DFT results

r²SCAN+U run on Na2CuMnF8 [C2/m, No. 12] finished: electron mass (at 9° from c) = 5.2 m_e, electron mass (along b) = 26 m_e, electron mass (at 9° from the normal to the bc plane) = 26 m_e
r²SCAN+rVV10 run on RbPmMgBr6 [P-31c, No. 163] finished: electron mass (in the ab plane) = 2.0 m_e, electron mass (along c) = 6.1 m_e
r²SCAN+U run on Cu2NiO4 [C2/c] finished: electron mass (at 13° from the normal to the bc plane) = 3.9 m_e, electron mass (along b) = 6.0 m_e, electron mass (at 13° from c) = 6.7 m_e
r²SCAN+rVV10 run on Sr4SiP4 [P42/nmc, No. 137] finished: electron mass (in the ab plane) = 0.51 m_e, electron mass (along c) = 2.0 m_e